LDA run on gamma-magnesium hydride (Pbcn, #60), relaxed from Pca21 (remark: doubtful: it includes the strain energy of another functional's geometry) finished: energy difference ΔE vs. the rutile-type polymorph = -2.39 meV per atom
r2SCAN run on tetragonal Na3NbO8 (I-42m, #121) (remark: without LO-TO splitting) finished: highest optical phonon frequency at Γ = 908 cm-1
PBEsol run on hexagonal YGa3 (P63/mmc, #194) finished: formation enthalpy = -0.60 eV/atom
MACE-MPA-0 (machine-learned potential) run on orthorhombic ordered W0.25Mo0.75N (Fmm2, #42) finished: shear modulus (VRH average) = 214.4 GPa, Young's modulus (Voigt–Reuss–Hill average) = 549.8 GPa, maximum zone-centre phonon frequency ω_max of the modelled cell = 657.9 cm-1, E − E(C2/m ordering) = 2.209 meV per atom, Poisson's ratio from the Hill-averaged bulk and shear moduli = 0.282, polycrystalline longitudinal sound velocity = 8.002 km/s